DFT results

Formula  Symmetry  Case  Method  Remark  Electron effective mass [mₑ]  experimental value
Sc2Ge2Se5  No. 164  -  PBE  -  0.24  -
Ag2KPS4  No. 121  at 4 GPa  r2SCAN+D3(BJ)  -  0.89  -
PbH2  No. 92  -  r²SCAN  -  0.42  -
ZrTiSi2O8  No. 119  -  PBE  doubtful  3.81  -
CuAlBr4  C2/m  -  PBE+D3(BJ)  -  0.36  -
In2CuLiTe4  No. 82  -  optB88-vdW  -  0.09  -
TiSiC2  No. 156  +2.4% biaxial strain in the (0001) plane  GLLB-SC  doubtful  0.37  -
As2Sn2O7  No. 227  -  r²SCAN  doubtful  0.41  -
Zn2SeTe  No. 156  -  PBE  -  0.10  -
SiSn2GeO8  No. 35  -  TASK  -  0.30  -
GaCsTe2  No. 15  -3% biaxial strain in the (010) plane, other dimensions held  PBEsol  -  0.33  -
orthorhombic tridymite (SiO2)  C2221  +1% uniaxial strain along [100]  r²SCAN  -  0.55  SiO2 (amorphous): electron mass 0.5 m_e (film, tunnelling effective mass, thermally grown thin oxide, Fowler-Nordheim tunnelling)
SnGe3O8  No. 71  -  PBEsol  -  0.21  -
Sn3GeO8  Cmmm  -  PBE  -  0.16  -
ZnMgSi2As4  No. 82  -2.4% uniaxial strain along [110]  PBEsol  doubtful  0.18  -
CrNiO4  No. 62  -  PBEsol+U  -  4.59  -
TiSiO4  No. 65  at 5 GPa  GLLB-SC  -  1.07  -
GaInSe2  No. 156  +0.75% biaxial strain in the (0001) plane  r2SCAN+D3(BJ)  -  0.12  -
Zn2PBr  No. 156  -  LAK  -  0.25  -
Hf2MgO5  No. 63  -  r²SCAN  doubtful  0.50  -
Zn4CdSe5  No. 160  -1.5% biaxial strain in the (0001) plane  WC  -  0.09  -
Mg3Zn5O8  P3m1  +3% shear strain between [11-20] and [0001]  PW91  -  0.24  -
AlGa6P3As4  No. 160  -1% biaxial strain in the (0001) plane  RPBE  -  0.20  -
TiCaO3  No. 74  on the lattice of SrTiO3  PBE  doubtful  0.80  -